Sc adatom on free-standing graphene with a F-passivated six-atom pore (one ring missing), one F on each of the 6 rim atoms by HSE06+rVV10 on r²SCAN+rVV10 geometries (remark: the same calculation in r2SCAN+rVV10 missed its lab check) → energy at the penetration transition state, referenced to the free atom -1.47 eV, energy change from an adatom on the pristine sheet to the transition state for crossing the sheet -0.27 eV
one Sc atom on free-standing monolayer 1H-MoTe2 with two Te vacancies, one in each face and as close as they can be by HSE06+rVV10 on r²SCAN+rVV10 geometries (remark: the same calculation in r2SCAN+rVV10 missed its lab check) → energy at the penetration transition state, referenced to the free atom -3.98 eV, energy change from an adatom on the pristine sheet to the transition state for crossing the sheet -2.40 eV
single Nb atom on free-standing monolayer 1H-WSe2 with a V_WSe6 vacancy complex (one W and its six Se neighbours missing) by rev-vdW-DF2 on r²SCAN+rVV10 geometries (remark: the same calculation in r2SCAN+rVV10 missed its lab check; the top is a crossing of two electronic states; includes a lasting relaxation of the sheet; the empty opening is metastable) → energy at the penetration transition state, referenced to the free atom -8.21 eV, energy change from an adatom on the pristine sheet to the transition state for crossing the sheet -6.23 eV
one Y atom on suspended single-layer 1H-MoTe2 with one O substituting for Te on the upper side by rev-vdW-DF2 on r²SCAN+rVV10 geometries (remark: the same calculation in r2SCAN+rVV10 missed its lab check) → energy at the penetration transition state, referenced to the free atom -1.30 eV, energy change from an adatom on the pristine sheet to the transition state for crossing the sheet 0.58 eV